Simulation summary

crystal	space group	case	functional	remark	result
Pt<sub>3</sub>Ni<sub>5</sub>	I-4m2, no. 119	-	EAM (force field)	-	elastic constant C44 88.29 GPa; Poisson's ratio (Hill average) 0.368; longitudinal speed of sound in a polycrystal 4.338 km/s; transverse speed of sound in a polycrystal 1.983 km/s; elastic Debye temperature 290.5 K
Ag5CoSn2	R3m	-	PET-OMat-S (machine-learned potential)	-	elastic constant C44 11.71 GPa; Poisson's ratio (Hill average) 0.425; longitudinal speed of sound in a polycrystal 3.182 km/s; transverse speed of sound in a polycrystal 1.149 km/s; elastic Debye temperature 147.5 K
Hg<sub>4</sub>Cd<sub>3</sub>Se<sub>2</sub>Te<sub>5</sub>	R3m, no. 160	-	Stillinger-Weber (force field)	-	elastic constant C44 16.25 GPa; Poisson's ratio (Hill average) 0.322; longitudinal speed of sound in a polycrystal 3.110 km/s; transverse speed of sound in a polycrystal 1.592 km/s; elastic Debye temperature 167.1 K
Mg<sub>2</sub>PdCu<sub>3</sub>	R-3m, no. 166	-	PET-OMat-S (machine-learned potential)	-	elastic constant C44 33.65 GPa; Poisson's ratio (Hill average) 0.326; longitudinal speed of sound in a polycrystal 4.870 km/s; transverse speed of sound in a polycrystal 2.476 km/s; elastic Debye temperature 334.4 K
PdNi<sub>6</sub>	R-3m, no. 166	-	EAM (force field)	-	elastic constant C44 59.39 GPa; Poisson's ratio (Hill average) 0.318; longitudinal speed of sound in a polycrystal 5.290 km/s; transverse speed of sound in a polycrystal 2.736 km/s; elastic Debye temperature 402.8 K
CrPt<sub>9</sub>Ag<sub>2</sub>	P4/mmm, no. 123	-	MACE-MPA-0 (machine-learned potential)	-	elastic constant C44 85.65 GPa; Poisson's ratio (Hill average) 0.350; longitudinal speed of sound in a polycrystal 4.042 km/s; transverse speed of sound in a polycrystal 1.940 km/s; elastic Debye temperature 260.0 K
NiCo<sub>2</sub>Ga<sub>3</sub>	P4/mmm, no. 123	-	SevenNet-0 (machine-learned potential)	doubtful: it relaxed to a cell whose proportions differ from the given one's by over 8%	elastic constant C44 75.85 GPa; Poisson's ratio (Hill average) 0.377; longitudinal speed of sound in a polycrystal 5.103 km/s; transverse speed of sound in a polycrystal 2.265 km/s; elastic Debye temperature 331.7 K
Ca5Ga4Sn	P4/mmm	-	MACE-MPA-0 (machine-learned potential)	-	elastic constant C44 34.82 GPa; Poisson's ratio (Hill average) 0.194; longitudinal speed of sound in a polycrystal 4.288 km/s; transverse speed of sound in a polycrystal 2.643 km/s; elastic Debye temperature 295.2 K
PdAl2	Fm-3m	-	LDA	-	elastic constant C44 42.88 GPa; Poisson's ratio (Hill average) 0.361; longitudinal speed of sound in a polycrystal 5.779 km/s; transverse speed of sound in a polycrystal 2.698 km/s; elastic Debye temperature 354.0 K
Bi<sub>2</sub>O<sub>2</sub>Te	I4/mmm, no. 139	-	SevenNet-0 (machine-learned potential)	-	elastic constant C44 28.57 GPa; Poisson's ratio (Hill average) 0.296; longitudinal speed of sound in a polycrystal 3.376 km/s; transverse speed of sound in a polycrystal 1.818 km/s; elastic Debye temperature 219.8 K
Co<sub>3</sub>CuAl<sub>2</sub>	P3m1, no. 156	-	EAM (force field)	doubtful: it relaxed to a cell whose proportions differ from the given one's by over 8%	elastic constant C44 29.59 GPa; Poisson's ratio (Hill average) 0.327; longitudinal speed of sound in a polycrystal 4.642 km/s; transverse speed of sound in a polycrystal 2.356 km/s; elastic Debye temperature 335.1 K
W<sub>2</sub>CrMn	Fm-3m, no. 225	-	HSE06	doubtful: a missing or small moment may come from starting with too little spin, or none	elastic constant C44 157.1 GPa
HfIr	P4/mmm, no. 123	-	PET-OMat-S (machine-learned potential)	-	elastic constant C44 60.72 GPa; Poisson's ratio (Hill average) 0.371; longitudinal speed of sound in a polycrystal 3.980 km/s; transverse speed of sound in a polycrystal 1.801 km/s; elastic Debye temperature 233.0 K
Mg<sub>2</sub>HgZnS<sub>4</sub>	R3m, no. 160	-	PET-OMat-S (machine-learned potential)	-	elastic constant C44 17.82 GPa; Poisson's ratio (Hill average) 0.337; longitudinal speed of sound in a polycrystal 4.591 km/s; transverse speed of sound in a polycrystal 2.278 km/s; elastic Debye temperature 266.6 K
LuScO<sub>3</sub>	R3m, no. 160	-	SevenNet-l3i5+D3(BJ) (machine-learned potential)	-	elastic constant C44 67.00 GPa; Poisson's ratio (Hill average) 0.333; longitudinal speed of sound in a polycrystal 5.969 km/s; transverse speed of sound in a polycrystal 2.989 km/s; elastic Debye temperature 423.8 K
Ta<sub>2</sub>TiSi<sub>2</sub>C<sub>5</sub>	P3m1, no. 156	P3m1 order with 30% unlike pairs	PET-OMAD-S (machine-learned potential)	-	elastic constant C44 49.34 GPa; highest zone-centre vibration of the computed cell 780.2 cm⁻¹; energy relative to the P3m1 order with 20% unlike pairs 30.41 meV/atom; Poisson's ratio (Hill average) 0.326; longitudinal speed of sound in a polycrystal 6.489 km/s; transverse speed of sound in a polycrystal 3.301 km/s